DFT (PBEsol) gives ordered Hf1.5Ti0.5Pt3 (space group Amm2) (-1% biaxial strain in the (001) plane) a density of states within about 0.2 eV of the Fermi level of 0.521 states/eV per atom, an energy relative to the unstrained cell of 3.915 meV/atom and a mean in-plane stress, positive in tension of -3.718 GPa.
DFT (PBEsol) predicts that KCaTa2O6 (space group Fm-3m) (on the lattice of KBaTa2O6) has a density of states within about 0.2 eV of the Fermi level of 0.168 states/eV per atom, a shear modulus (Hill average) of 96.62 GPa, a Young's modulus (Hill average) of 244.9 GPa, an elastic constant C11 of 378.5 GPa, an elastic constant C12 of 74.18 GPa and an elastic constant C44 of 70.69 GPa.
vdW-DF-C09 gives KYNb2O6 (space group I-42m) a density of states within about 0.2 eV of the Fermi level of 0.380 states/eV per atom.
rev-vdW-DF2 predicts that Al5PtPd2 (space group I4/mmm) (on the lattice of Al5PtNi2) has a density of states within about 0.2 eV of the Fermi level of 0.200 states/eV per atom.
DFT-LDA gives Ta2MnIn (space group P4/mmm) a density of states within about 0.2 eV of the Fermi level of 0.705 states/eV per atom.
r2SCAN+rVV10 predicts that a nanosheet of NbMoS4 (+2% biaxial strain in its plane) has a density of states within about 0.2 eV of the Fermi level of 0.402 states/eV per atom.
DFT (PBEsol) predicts that LaCo (space group P6_3/mmc) (+0.5% biaxial strain in the (0001) plane) has a density of states within about 0.2 eV of the Fermi level of 0.681 states/eV per atom, a mean Fermi velocity of 3.742 10⁵ m/s, a spin polarisation near the Fermi level of 5.85 %, a largest spin moment on one atom of 0.701 μB, a magnetocrystalline anisotropy (positive for an easy axis) of -0.266 meV/atom and a magnetocrystalline anisotropy per volume (positive for an easy axis) of -1.969 MJ/m³.
DFT (PBEsol) gives TaTiNb4Ge4 (space group P4/m) (+2.25% biaxial strain in the (110) plane, other dimensions held) a density of states within about 0.2 eV of the Fermi level of 0.581 states/eV per atom, an energy relative to the unstrained cell of 20.53 meV/atom and a mean in-plane stress, positive in tension of 8.750 GPa.
vdW-DF3-opt1 predicts that TaPd (space group P4/nmm) has a density of states within about 0.2 eV of the Fermi level of 0.597 states/eV per atom and a mean Fermi velocity of 4.574 10⁵ m/s.
hybrid DFT (HSE06) predicts that UAs (space group Fm-3m) has a density of states within about 0.2 eV of the Fermi level of 0.437 states/eV per atom, a spin polarisation near the Fermi level of 68.70 % and a largest spin moment on one atom of 2.610 μB. As measured, it has an ordered moment of 2.2 μB (for U).
MS1 predicts that Sr4Ni3As (space group Pmm2) has a density of states within about 0.2 eV of the Fermi level of 0.551 states/eV per atom.
WC gives YAgCuIn (space group F-43m) a density of states within about 0.2 eV of the Fermi level of 0.345 states/eV per atom, a mean Fermi velocity of 7.012 10⁵ m/s, a shear modulus (Hill average) of 37.75 GPa, a Young's modulus (Hill average) of 100.4 GPa, an elastic constant C11 of 127.6 GPa and an elastic constant C12 of 83.70 GPa.